With DD-r²SCANH with spin-orbit coupling, we obtain for Ga2O4Zn (R3m) an excess of the least direct gap over the band gap by DD-r2SCANH of 0.00 eV.